DFT results

film of PdCoO<sub>2</sub>(0001) on Ta<sub>5</sub>Ge<sub>3</sub>(101)
functional: r2SCAN+rVV10
ideal work of separation: 5.14 J/m^2
minimum distance across the interface d<sub>min</sub>: 2.42 angstrom
contact potential difference (CPD): 0.116 eV

film of Bi<sub>3</sub>Se<sub>4</sub>(0001) on SnO<sub>2</sub>(101)
functional: r2SCAN+rVV10
remark: this method failed a lab check: work of separation
ideal work of separation: 0.699 J/m^2

SiO<sub>2</sub>(101) [I-42d] covered by CaF<sub>2</sub>(111), lattice match 2
functional: r2SCAN+rVV10 with HSE06 band edges
VBO (CaF<sub>2</sub> − SiO<sub>2</sub>): -0.381 eV
CBO (CaF<sub>2</sub> − SiO<sub>2</sub>): 1.28 eV

film of Cu<sub>3</sub>Ge(001) on MgCN<sub>2</sub>(01-12)
functional: r2SCAN+rVV10
minimum distance across the interface d<sub>min</sub>: 2.15 angstrom
interfacial dipole shift: 0.983 eV

Fm-3m TiN(100) on Fd-3m ZnAl2O4(100)
functional: r2SCAN+rVV10 with HSE06 band edges
remark: this method failed a lab check: a barrier's change between two metals on one substrate
n-type SBH: 2.08 eV
p-type SBH: 3.96 eV

film of Pt(111) on Hf<sub>3</sub>AlN(001)
functional: r2SCAN+rVV10
ideal work of separation: 5.41 J/m^2
minimum distance across the interface d<sub>min</sub>: 2.38 angstrom
contact potential difference (CPD): 1.77 eV

PrIr₄Ga (P6/mmm)
functional: DFT (r2SCAN)
formation energy: -0.54 eV atom⁻¹

Zr3Al (Pm-3m), partner: Zn(0001)
functional: r2SCAN+rVV10
r2SCAN+rVV10 work of adhesion W<sub>ad</sub> with Zn(0001): 2.85 J/m^2
ratio of work of adhesion to work of cohesion for the interface with Zn(0001) (DFT, r2SCAN+rVV10): 2.40

TiAl(101) on Al2O3(100) (β-gallia structure)
functional: r2SCAN+rVV10
remark: this method failed a lab check: a work of adhesion's change between two substrates
ideal work of separation: 0.820 J/m^2
metal–substrate work of adhesion W<sub>a</sub> (not exceeding 2σ_metal): 0.825 J/m^2
wetting angle θ: 127 deg

Fm-3m CaTe(100) on F-43m LuNiSb(100)
functional: r2SCAN+rVV10 with HSE06 band edges
VBO (CaTe − LuNiSb): -1.62 eV
CBO (CaTe − LuNiSb): 0.0650 eV

film of HfSi(001) on LiH(100)
functional: r2SCAN+rVV10
minimum distance across the interface d<sub>min</sub>: 1.92 angstrom
interfacial dipole shift: 1.19 eV

film of In(001) on NiSb<sub>2</sub>(101)
functional: r2SCAN+rVV10
ideal work of separation: 1.17 J/m^2
minimum distance across the interface d<sub>min</sub>: 2.64 angstrom
contact potential difference (CPD): -0.831 eV

Mo<sub>2</sub>C/ZnS(001) stack
functional: DFT (r2SCAN)
interfacial energy: 1.41 J/m^2

P63/mmc Ti(0001) on R-3c InF3(0001)
functional: r2SCAN+rVV10
remark: this method failed a lab check: work of separation
ideal work of separation: 4.56 J/m^2

film of TbHg(100) on SrO(100), lattice match 2
functional: r2SCAN+rVV10
minimum distance across the interface d<sub>min</sub>: 2.08 angstrom
interfacial dipole shift: 2.71 eV

film of MoSi<sub>2</sub>(001) on zinc-blende BN(100)
functional: r2SCAN+rVV10
remark: this method failed a lab check: work of separation
ideal work of separation: 3.22 J/m^2

tetragonal La<sub>2</sub>O<sub>2</sub>Br (I4/mmm)
functional: r2SCAN+rVV10
shear modulus of elasticity: 24 GPa
Young's modulus: 64 GPa

hexagonal Nb<sub>3</sub>N<sub>2</sub> (P6<sub>3</sub>/mmc)
functional: r2SCAN+rVV10
formation energy: -1.06 eV atom⁻¹

P21/m TaS3(10-2) on I4/mcm BaTe2(112)
functional: r2SCAN+rVV10
remark: this method failed a lab check: work of separation
ideal work of separation: 0.393 J/m^2

Pnma LaGaO3(001) on I-42d CuAlS2(110)
functional: r2SCAN+rVV10 with HSE06 band edges
VBO (LaGaO<sub>3</sub> − CuAlS<sub>2</sub>): -2.37 eV
CBO (LaGaO<sub>3</sub> − CuAlS<sub>2</sub>): -0.000349 eV

film of Ir(111) on NdSb(100)
functional: r2SCAN+rVV10
ideal work of separation: 2.63 J/m^2
minimum distance across the interface d<sub>min</sub>: 2.68 angstrom
contact potential difference (CPD): 1.66 eV

PbTe(111) covered by rhombohedral Al<sub>2</sub>O<sub>3</sub>(01-12), lattice match 2
functional: r2SCAN+rVV10 with HSE06 band edges
VBO (Al<sub>2</sub>O<sub>3</sub> − PbTe): -3.69 eV
CBO (Al<sub>2</sub>O<sub>3</sub> − PbTe): 4.12 eV

rhombohedral CdInSn<sub>2</sub>O<sub>6</sub> (R3)
functional: DFT (r2SCAN)
magnetization M: 0.00 μB per atom

Ga/SiGe(110) stack
functional: r2SCAN with HSE06 band edges
n-type SBH: 0.851 eV
p-type SBH: 0.184 eV